Zn2Mn2N (Cmmm, No. 65) | GGA-PBE | ρ_calc: 6.402 g/cm3 | nearest-neighbor distance averaged over all atoms: 2.149 Å | a-axis length: 5.653 Å | b-axis length: 6.345 Å | c-axis lattice parameter: 3.683 Å | average of the 2 shortest interatomic distances from the Zn site: 2.125 Å
K3SI (R3, No. 146) | GGA-PBE | ρ_calc: 2.072 g/cm3 | nearest-neighbor distance averaged over all atoms: 3.179 Å | a-axis length: 8.410 Å | c-axis lattice parameter: 10.84 Å | average of the 2 shortest interatomic distances from the K site: 3.050 Å
CoFeSe2 (P-4m2) | rev-vdW-DF2 | ρ_calc: 6.325 g/cm3 | nearest-neighbor distance averaged over all atoms: 2.297 Å | a-axis length: 3.646 Å | c-axis lattice parameter: 5.386 Å | average of the 8 shortest interatomic distances from the Co site: 2.437 Å
HgO (P63mc) | GGA-PBEsol | ρ_calc: 10.38 g/cm3 | nearest-neighbor distance averaged over all atoms: 2.227 Å | a-axis length: 3.803 Å | average of the 4 shortest interatomic distances from the Hg site: 2.269 Å; vs experimental value: HgO (montroydite, orthorhombic, Pnma): density = 11.1 g/cm³ (277 K)